{"compound": "ThAl2", "space_group": "P6/mmm", "system": "(11-22) surface", "method": "r2SCAN", "surface energy σ [J m⁻²]": 1.44}
{"compound": "SrGeOSe2", "space_group": "P2_12_12_1, #19", "measured": "density = 4.6 g/cm³ (orthorhombic, X-ray diffraction)", "method": "r2SCAN+rVV10", "volumetric mass density [g/cm3]": 4.61, "formation energy ΔEcp relative to the most competing phases [meV/atom]": -28, "cohesive energy of the solid [eV/atom]": 4.51}
{"compound": "CsBa6TiRu4O18", "space_group": "P3m1", "method": "r2SCAN+rVV10", "enthalpy of formation [eV/atom]": -2.35}
{"compound": "Al2Ti3C2", "space_group": "R-3m, #166", "system": "treated as non-magnetic", "method": "r2SCAN", "G-modulus [GPa]": 120, "E [GPa]": 286}
{"compound": "Ir4PbSr5O18", "space_group": "P1, #1", "method": "r2SCAN", "G-modulus [GPa]": 30, "E [GPa]": 79}
{"compound": "Ba2Ge", "space_group": "Fm-3m, #225", "method": "r2SCAN", "bulk elastic modulus [GPa]": 22}
{"compound": "CuAgSrGeS4(100) surface", "space_group": "I-4, #82", "method": "r2SCAN+rVV10", "surface energy σ [J m⁻²]": 0.52}
{"compound": "Al5La3O12", "space_group": "Ia-3d, #230", "method": "r2SCAN", "enthalpy of formation [eV/atom]": -3.49}
{"compound": "Rh2Ni9O12(021) surface", "space_group": "C2/m, #12", "method": "r2SCAN+U", "surface energy σ [J m⁻²]": 1.82}
{"compound": "WNiB2", "space_group": "Cmcm", "system": "(131) surface", "method": "r2SCAN", "surface energy σ [J m⁻²]": 2.07}
{"compound": "SnInCuPtIrHf3Sb", "space_group": "P3m1, #156", "system": "neutral vacancy on the Cu sublattice (V_Cu), copper-rich environment", "method": "r2SCAN", "formation energy [eV]": 2.24}
{"compound": "HfMn2O6", "space_group": "P-31m, #162", "method": "r2SCAN", "volumetric mass density [g/cm3]": 6.94, "formation energy ΔEcp relative to the most competing phases [meV/atom]": -2, "cohesive energy of the solid [eV/atom]": 5.93}
{"compound": "SnAlLiSiN4", "space_group": "I-4, #82", "method": "r2SCAN", "atomic volume [Å^3/atom]": 11.1}
{"compound": "LiMg3V3O7", "space_group": "R3", "method": "r2SCAN", "atomic volume [Å^3/atom]": 9.2}
{"compound": "Pt5Co24", "space_group": "I-43m, #217", "method": "r2SCAN", "atomic volume [Å^3/atom]": 11.6}
{"compound": "SnCuLiS3", "space_group": "Cc, #9", "method": "r2SCAN", "magnetic moment per atom [μB per atom]": 0.00}
{"compound": "Tl3AuPd", "space_group": "P3m1, #156", "method": "r2SCAN+rVV10", "enthalpy of formation [eV/atom]": -0.04}
{"compound": "Pd5Au4Sn", "space_group": "Cmmm", "system": "(001) surface", "method": "PBEsol", "surface energy σ [J m⁻²]": 1.50}
{"compound": "Au2Cu3(103) surface", "space_group": "I4/mmm, #139", "measured": "Cu0.6Au0.4 (alloy): mean surface energy = 0.93 J/m² (1123 K)", "method": "r2SCAN+rVV10", "surface energy σ [J m⁻²]": 1.63}
{"compound": "Al4GeO8", "space_group": "C2/m, #12", "method": "r2SCAN", "enthalpy of formation [eV/atom]": -2.96}
{"compound": "CuBiCl4", "space_group": "P2_1/c, #14", "method": "r2SCAN", "calculated band gap [eV]": 1.95}
{"compound": "In15ZnAg16Se16S15At", "space_group": "P1, #1", "method": "HSEsol", "atomic volume [Å^3/atom]": 25.6}
{"compound": "Sc2Na5Sb3Se10", "space_group": "R-3m, #166", "system": "treated as non-magnetic", "method": "r2SCAN+rVV10", "enthalpy of formation [eV/atom]": -1.17}
{"compound": "FeMgO2", "space_group": "Pmma, #51", "method": "r2SCAN+U", "volumetric mass density [g/cm3]": 4.74, "formation energy ΔEcp relative to the most competing phases [meV/atom]": 20}